DFT results

Formula & Symmetry & Case & Theory & Remark & N(E) within ~0.4 eV of E$_{F}$ [states/eV per atom] \\
\hline
Hf$_{4}$TiVN$_{4}$ & No. 8 & - & SCAN & - & 0.430 \\
Ta$_{5}$Nb$_{2}$MoC$_{8}$ & No. 12 & neutral interstitial boron atom, 32-atom cell & mBEEF & - & 0.288 \\
Ta$_{2}$MoSi$_{2}$C$_{5}$ & No. 156 & gallium dopant on a silicon site (site 1 of 2), 1 in 8 & r²SCAN & - & 0.388 \\
delafossite PtCoO$_{2}$ & - & - & MS0 & - & 0.153 \\
Au$_{6}$Ag & No. 123 & nickel dopant on a silver site, 1 in 4 & r2SCAN+rVV10 & - & 0.289 \\
Ti2MoC2Si & P3m1 & Ge substituting for Si (6-fold site), 1 in 8 & HSE & - & 0.300 \\
La2Fe2GeSi & P4mm & neutral Fe vacancy, 24-atom cell & GGA-PBEsol & - & 0.929 \\
ScRhCu2 & P4/mmm & neutral Rh vacancy, 32-atom cell & GGA-PBEsol & - & 0.353 \\
Zr$_{2}$O & No. 162 & neutral oxygen monovacancy (site 2 of 2), 27-atom cell & r2SCAN+SOC & doubtful: the average over energy may be far from the value at the Fermi level itself, and can even change the other way & 0.469 \\
Hf5Ti2C7 & P-1 & B substituting for C (site 2 of 4), 1 in 14 & HSE & - & 0.132 \\
Pd$_{3}$CuSe$_{6}$ & No. 146 & - & DFT-LDA & - & 0.449 \\
BaRu$_{2}$BP & No. 107 & neutral boron monovacancy, 25-atom cell & HSEsol & - & 0.310 \\